Simulation summary

MnCuTe2 [P-4m2, tetragonal], neutral point defect Mn_Te, 32-atom cell, from the pure elements; PBEsol; E_form 2.82 eV
CdMgSSe [Cm, monoclinic], point defect Cu_Mg (next to 1 S and 3 Se), 1 in 8; PBEsol; substitution energy E_sub 2.84 eV